DFT results

When a 180° domain wall on the (010) plane of Pca2_1 HfO<sub>2</sub> (with the tetragonal pattern kept and the polar layers in register, strained across the polar axis by -1.5% along a and 0% along b) is calculated with LDA on r2SCAN+rVV10 geometries (remark: not checked against measurements; may be far too low, as this method favours a form midway through the step), the barrier for the whole wall to move one step, with oxygen staying in its cation tetrahedron is 33.7 mJ/m².